DFT results

Formula; Space group; Case; expt.; Functional; Remark; Result
orthorhombic Si2Ge3C; Imm2, orthorhombic; +0.5% isotropic strain within the (001) plane; -; SCAN; -; density of states within about 0.2 eV of the Fermi energy 0.026 states/eV per atom
CuAu-ordered InCuS2; P-4m2, tetragonal; -; InCuS2 (phase not stated): band gap = 1.55 eV (77 K); r2SCAN; -; calculated band gap 0.32 eV
monoclinic Lu2YF3Br6; C2/m, monoclinic; under uniaxial strain of +0.5% in the [001] direction; -; r²SCAN+SOC; -; calculated band gap 4.06 eV
monoclinic Cd6TeSe5; Cm, monoclinic; -; -; HSE06; -; ΔH_f -0.73 eV/atom
orthorhombic Rb2TeS2; Cmc2_1, orthorhombic; +3% (001) biaxial strain, out-of-plane dimension fixed; -; PET-OMAD-S+D3(BJ) (machine-learned potential); -; "energy relative to the unstrained structure 8.904 meV atom⁻¹; mean in-plane stress σ_∥ (positive = tensile) 1.538 GPa"
monoclinic ordered In0.5Al0.5P0.25As0.75; Cm, monoclinic; -; -; r2SCAN; -; ΔH_f -0.48 eV/atom
orthorhombic ordered Cs0.5K0.5AuSe; Amm2, orthorhombic; -; -; mBEEF; -; volume per atom 36.4 Å^3/atom
TaNb3As2P2; Cm; -2.4% biaxial strain in the (001) plane; -; MACE-MPA-0 (machine-learned potential); without LO-TO splitting; highest-frequency Γ mode without LO–TO splitting 346 cm⁻¹
WRu3In2; P4/mmm; -; -; HSE06; -; density of states within about 0.2 eV of the Fermi energy 0.378 states/eV per atom
rhombohedral Ga5In2As6Sb; R3m, rhombohedral; -; -; PBEsol; -; volume per atom 25.1 Å^3/atom
δ-WN; P-6m2; +0.75% shear strain between [0001] and [1-100]; -; PBEsol; -; lowest zone-centre optic mode frequency (negative when imaginary) 468.6 cm⁻¹
hexagonal intermetallic ZrAu3; P6_3/mmc, hexagonal; -; -; r²SCAN-L; -; volume per atom 18.9 Å^3/atom